Simulation summary

When neutral scandium on the indium site in hexagonal InSc4N3 (No. 194) (simulation box of 48 atoms) is calculated with DFT-PBEsol, the density of states within about 0.4 eV of the Fermi level is 0.386 states/eV per atom.
When Cl substituting for F (site 3 of 3) in Cs3CuF6 (P-1) (1 in 18) is calculated with PBEsol+DMFT, the largest lasting moment of a d shell in the paramagnet is 1.829 μB and the largest instantaneous moment of a d shell is 1.869 μB.
When monoclinic GaHgZnAgS2Se2 (No. 8) is calculated with BEEF-vdW, the formation energy is -0.41 eV per atom.
We ran DFT-HSE06 on tetragonal Al2MnTi(110) surface (No. 123) (film 3.9 angstroms in thickness) and found that its calculated band gap is 0.00 eV.